Computed values

Calculations on Pb₂TiMnO₆ in Fm3̄m, no. 225 with GGA-PBE (remark: not the ground state; doubtful) yield a conduction-band effective mass of 0.67 m_0.
With r²SCAN, we obtain for HfRhGe in P6̄2m, no. 189 (+2% biaxial strain in the (0001) plane) a DOS within ~0.2 eV of EF of 0.680 states/eV per atom and an average of the two in-plane principal stresses (tension taken as positive) of 3.816 GPa.